Computed values

1. single Zn adatom at a square-microfacet (A-type) step on the Co(0001) surface: RPBE energy at the step's foot relative to the terrace -0.393 eV
2. single Ta adatom at a close-packed step of Pt(100): r2SCAN+rVV10 (remark: the adatom is metastable, as it's lower once it enters or rearranges the surface) energy at the step's foot relative to the terrace -0.512 eV